{"compound": "InGa3Al2N6", "space_group": "P-4m2", "system": "-1.5% biaxial strain in the (001) plane", "method": "DFT (PBE)", "out-of-plane strain ε⊥ for the (001) orientation [%]": 1.612}
{"compound": "TiPb9O11", "space_group": "P4", "system": "-1.5% (001) biaxial strain", "method": "PBE+D3(BJ)", "out-of-plane strain ε⊥ for the (001) orientation [%]": 4.055}
{"compound": "Ti2HfBa3O9", "space_group": "P4mm", "system": "-1.2% (001) biaxial strain", "method": "DFT (PBE)", "out-of-plane strain ε⊥ for the (001) orientation [%]": 1.983}
{"compound": "TaCrO4", "space_group": "I41md", "system": "+1% (001) biaxial strain", "method": "DFT (PBEsol)", "out-of-plane strain ε⊥ for the (001) orientation [%]": -0.737}
{"compound": "HfTiVN3", "space_group": "I4mm", "system": "+2.4% biaxial strain in the (001) plane", "method": "DFT (r2SCAN)", "out-of-plane strain ε⊥ for the (001) orientation [%]": -1.195}
{"compound": "Cu2ZnSnS4", "space_group": "I-4", "system": "+0.8% biaxial strain in the (001) plane", "method": "DFT (PBEsol)", "out-of-plane strain ε⊥ for the (001) orientation [%]": -1.022}
{"compound": "delta′-Ti2N", "system": "+3% (001) biaxial strain", "method": "DFT (PBE)", "out-of-plane strain ε⊥ for the (001) orientation [%]": -1.874}
{"compound": "Cu3Co3Fe2", "space_group": "P4mm", "system": "+1.2% (001) biaxial strain", "method": "DFT (PBE)", "out-of-plane strain ε⊥ for the (001) orientation [%]": -1.762}